{"compound": "GaSe", "space_group": "I4/mcm", "method": "PBEsol", "a-axis length [angstrom]": 7.579, "cell parameter along the c axis [angstrom]": 6.192, "calculated density [g/cm3]": 5.553, "mean nearest-neighbour distance [angstrom]": 2.598, "average distance between Ga and its 4 nearest neighbours [angstrom]": 2.789, "experimental value": "GaSe (hexagonal, layered): density = 5.03 g/cm³"}
{"compound": "MoSn3S8", "space_group": "No. 166", "system": "antimony at the sulfur position (next to 3 Sn), 1 out of 16", "method": "PBE", "a-axis length [angstrom]": 7.502, "cell parameter along the c axis [angstrom]": 18.75, "average distance from the dopant site to its 3 nearest neighbors [angstrom]": 2.580, "relative change in mean atomic volume [%]": 5.569}
{"compound": "Ga4AlB3N8", "space_group": "No. 25", "system": "cadmium at the gallium position (site 2 of 3), 1 out of 8", "method": "PBE", "a-axis length [angstrom]": 2.939, "unit-cell edge length b [angstrom]": 5.906, "cell parameter along the c axis [angstrom]": 8.733, "average distance from the dopant site to its 4 nearest neighbors [angstrom]": 2.112, "relative change in mean atomic volume [%]": 2.500}
{"compound": "MoVS2Se2", "space_group": "P-6m2", "system": "Cl substituting for S, 1 in 8", "method": "PBE+D3(BJ)", "a-axis length [angstrom]": 3.210, "cell parameter along the c axis [angstrom]": 12.15, "average distance from the dopant site to its 3 nearest neighbors [angstrom]": 2.445, "relative change in mean atomic volume [%]": 0.765}
{"compound": "BiSb3SeS2Te3", "space_group": "No. 8", "method": "PBE+D3(BJ)", "a-axis length [angstrom]": 7.153, "unit-cell edge length b [angstrom]": 4.124, "cell parameter along the c axis [angstrom]": 19.33, "calculated density [g/cm3]": 6.455, "mean nearest-neighbour distance [angstrom]": 2.893, "average distance between Se and its 3 nearest neighbours [angstrom]": 2.852}
{"compound": "Cu4Zn", "space_group": "I4/m", "method": "PBE", "a-axis length [angstrom]": 5.800, "cell parameter along the c axis [angstrom]": 3.686, "calculated density [g/cm3]": 8.561, "mean nearest-neighbour distance [angstrom]": 2.575, "smallest interatomic separation [angstrom]": 2.571}
{"compound": "ZnS", "space_group": "No. 160", "system": "selenium at the sulfur position (site 1 of 4), 1 out of 16", "method": "PBE", "a-axis length [angstrom]": 3.861, "cell parameter along the c axis [angstrom]": 37.91, "average distance from the dopant site to its 4 nearest neighbors [angstrom]": 2.445, "relative change in mean atomic volume [%]": 1.096}
{"compound": "MgZn4S4Se", "space_group": "No. 8", "system": "antimony at the sulfur position (site 2 of 4), 1 out of 12", "method": "PBEsol", "a-axis length [angstrom]": 6.702, "unit-cell edge length b [angstrom]": 3.870, "cell parameter along the c axis [angstrom]": 16.32, "average distance from the dopant site to its 4 nearest neighbors [angstrom]": 2.629, "relative change in mean atomic volume [%]": 2.553}
{"compound": "GeSi4C5", "space_group": "No. 156", "system": "antimony at the germanium position, 1 out of 4", "method": "PBEsol", "a-axis length [angstrom]": 3.125, "cell parameter along the c axis [angstrom]": 12.77, "average distance from the dopant site to its 4 nearest neighbors [angstrom]": 2.059, "relative change in mean atomic volume [%]": 1.527}
{"compound": "VPO5", "space_group": "No. 12", "method": "PBEsol", "a-axis length [angstrom]": 8.889, "unit-cell edge length b [angstrom]": 6.203, "cell parameter along the c axis [angstrom]": 6.202}
{"compound": "Cd4Hg2SSe5", "space_group": "P3m1", "system": "Bi substituting for Se (site 2 of 5), 1 in 15", "method": "PBE", "a-axis length [angstrom]": 4.377, "cell parameter along the c axis [angstrom]": 21.72, "average distance from the dopant site to its 4 nearest neighbors [angstrom]": 2.888, "relative change in mean atomic volume [%]": 1.590}
{"compound": "Ca2AuN", "space_group": "No. 63", "system": "titanium at the calcium position (15-fold site), 12.5% Ti-doped", "method": "r2SCAN", "a-axis length [angstrom]": 3.421, "unit-cell edge length b [angstrom]": 17.85, "cell parameter along the c axis [angstrom]": 5.015, "average distance from the dopant site to its 2 nearest neighbors [angstrom]": 1.860, "relative change in mean atomic volume [%]": -3.082}